First-principles data

Compound & Symmetry & Method & Result \\
\hline
tetragonal Zn₄Pt₂Mg & P4₂/mnm, #136 & DFT (r2SCAN) & root-mean-square band velocity at EF 8.35 10⁵ m/s; plasma frequency along the a axis 5.88 eV; plasma energy along the b direction 5.88 eV; plasma frequency along the c axis 7.71 eV \\
tetragonal GaRhSc₂ & P4/mmm, #123 & DFT (r2SCAN) & root-mean-square band velocity at EF 5.27 10⁵ m/s; plasma frequency along the a axis 4.57 eV; plasma energy along the b direction 4.57 eV; plasma frequency along the c axis 4.79 eV \\
hexagonal YSiB & P6̄m2, #187 & DFT (r2SCAN) & root-mean-square band velocity at EF 7.08 10⁵ m/s; plasma frequency along the a axis 3.70 eV; plasma energy along the b direction 3.70 eV; plasma frequency along the c axis 3.59 eV \\
tetragonal Tc₂Si & I4/mmm, #139 & DFT (r2SCAN) & root-mean-square band velocity at EF 6.53 10⁵ m/s; plasma frequency along the a axis 6.62 eV; plasma energy along the b direction 6.62 eV; plasma frequency along the c axis 5.19 eV \\
orthorhombic Bi₄Ba₃Li₄ & Immm, #71 & DFT (r2SCAN) & root-mean-square band velocity at EF 3.66 10⁵ m/s \\
orthorhombic AlZn₂Zr₂ & Cmmm, #65 & DFT (r2SCAN) & root-mean-square band velocity at EF 3.97 10⁵ m/s; plasma frequency along the a axis 2.74 eV; plasma energy along the b direction 2.83 eV; plasma frequency along the c axis 3.77 eV \\
cubic ZnV₃ & Pm3̄n, #223 & DFT (r2SCAN) & root-mean-square band velocity at EF 1.73 10⁵ m/s; plasma frequency along the a axis 2.53 eV; plasma energy along the b direction 2.53 eV; plasma frequency along the c axis 2.53 eV \\
Pd5ZnAs & P4/mmm & DFT (r2SCAN) & root-mean-square band velocity at EF 6.93 10⁵ m/s; plasma frequency along the a axis 4.56 eV; plasma energy along the b direction 4.56 eV; plasma frequency along the c axis 5.50 eV \\
monoclinic InAg₆Mg₃ & P2₁/m, #11 & DFT (r2SCAN) & root-mean-square band velocity at EF 11.26 10⁵ m/s; plasma frequency along the a axis 6.45 eV; plasma energy along the b direction 7.35 eV; plasma frequency along the c axis 6.28 eV \\
BaPt & P63/mmc & DFT (r2SCAN) & root-mean-square band velocity at EF 5.23 10⁵ m/s; plasma frequency along the a axis 2.23 eV; plasma energy along the b direction 2.23 eV; plasma frequency along the c axis 2.61 eV \\
trigonal GaCu₂Sc₃ & P3̄m1, #164 & DFT (r2SCAN) & root-mean-square band velocity at EF 3.66 10⁵ m/s; plasma frequency along the a axis 3.76 eV; plasma energy along the b direction 3.76 eV; plasma frequency along the c axis 3.55 eV \\
orthorhombic Th₅AsS₄ & Immm, #71 & DFT (r2SCAN) & root-mean-square band velocity at EF 6.18 10⁵ m/s; plasma frequency along the a axis 5.13 eV; plasma energy along the b direction 4.96 eV; plasma frequency along the c axis 4.92 eV \\
cubic ReMoV₂ & Fm3̄m, #225 & DFT (r2SCAN) & root-mean-square band velocity at EF 7.60 10⁵ m/s; plasma frequency along the a axis 7.04 eV; plasma energy along the b direction 7.04 eV; plasma frequency along the c axis 7.04 eV \\
orthorhombic Sn₂Pd₂Ac & Fddd, #70 & DFT (r2SCAN) & root-mean-square band velocity at EF 4.96 10⁵ m/s; intermediate-to-minimum plasma frequency ratio 1.03 \\
orthorhombic ZrGe₂ & Cmcm, #63 & DFT (r2SCAN) & root-mean-square band velocity at EF 5.80 10⁵ m/s; plasma frequency along the a axis 4.00 eV; plasma energy along the b direction 2.16 eV; plasma frequency along the c axis 4.08 eV \\
rhombohedral Ta₁₅Ba₂O₃₂ & R3̄, #148 & DFT (r2SCAN) & root-mean-square band velocity at EF 0.79 10⁵ m/s; plasma frequency along the a axis 0.59 eV; plasma energy along the b direction 0.59 eV; plasma frequency along the c axis 0.58 eV \\
MnP-type PtGe & Pnma, #62 & DFT (r2SCAN) & root-mean-square band velocity at EF 7.35 10⁵ m/s; plasma frequency along the a axis 4.36 eV; plasma energy along the b direction 4.90 eV; plasma frequency along the c axis 4.24 eV \\
tetragonal Cu₃Ni₄Si & I4/mmm, #139 & DFT (r2SCAN) & root-mean-square band velocity at EF 5.54 10⁵ m/s; plasma frequency along the a axis 4.79 eV; plasma energy along the b direction 4.79 eV; plasma frequency along the c axis 6.43 eV \\
SrCa2Rh & Cmcm & DFT (r2SCAN) & root-mean-square band velocity at EF 4.35 10⁵ m/s; plasma frequency along the a axis 2.97 eV; plasma energy along the b direction 3.14 eV; plasma frequency along the c axis 2.87 eV \\
AlB2-type HfB2 & P6/mmm & DFT (r2SCAN) & root-mean-square band velocity at EF 10.34 10⁵ m/s; plasma frequency along the a axis 4.92 eV; plasma energy along the b direction 4.92 eV; plasma frequency along the c axis 4.72 eV \\
trigonal Ta₃HfC₂ & P3̄m1, #164 & DFT (r2SCAN) & root-mean-square band velocity at EF 3.66 10⁵ m/s; plasma frequency along the a axis 2.83 eV; plasma energy along the b direction 2.83 eV; plasma frequency along the c axis 3.38 eV \\
orthorhombic AlRe₃Ti₄ & Pmmm, #47 & DFT (r2SCAN) & root-mean-square band velocity at EF 3.53 10⁵ m/s; plasma frequency along the a axis 5.14 eV; plasma energy along the b direction 3.30 eV; plasma frequency along the c axis 3.20 eV \\
orthorhombic ZrSi₂ & Cmcm, #63 & DFT (r2SCAN) & root-mean-square band velocity at EF 6.57 10⁵ m/s; plasma frequency along the a axis 3.97 eV; plasma energy along the b direction 2.66 eV; plasma frequency along the c axis 4.36 eV \\
Ta5Si3N & P63/mcm & DFT (r2SCAN) & root-mean-square band velocity at EF 4.84 10⁵ m/s; plasma frequency along the a axis 3.27 eV; plasma energy along the b direction 3.27 eV; plasma frequency along the c axis 4.59 eV \\